DFT results

Within DFT (r2SCAN), Rb2SrSnS4 in I-42m is found to have a density of 3.556 g/cm³, a mean distance to the nearest neighbour of 2.711 Å, a lattice constant a of 8.018 Å, a lattice constant c of 7.345 Å and a mean distance from the Rb site to its 14 nearest neighbours of 3.676 Å.
Within PET-OMAD-S (machine-learned potential), PbSnSi2O8 in Cmm2, no. 35 is found to have a volume of 10.3 Å³ per atom.
Within SevenNet-0 (machine-learned potential), SrHOBr in P63mc is found to have a formation energy of -2.10 eV per atom.
Ti3MoC4 in I4/mmm, no. 139 was studied in mBEEF, where its density of states within about 0.2 eV of the Fermi level equals 0.288 states/eV per atom.
Within DFT-PBEsol, InGa2BSb4 in R3m is found to have an elastic Debye temperature of 248.2 K.
CdCaBaSb2 in Cmc21, no. 36 was studied in DFT-PBEsol, where its calculated smallest direct gap equals 0.487 eV.
Within PBEsol+SOC, Fe2LiIO6 in R3, no. 146 is found to have a calculated band gap of 0.73 eV.
Within DFT (r2SCAN), RuNiZnCa2 in Cm, no. 8 is found to have a net magnetic moment of 0.19 μB per atom.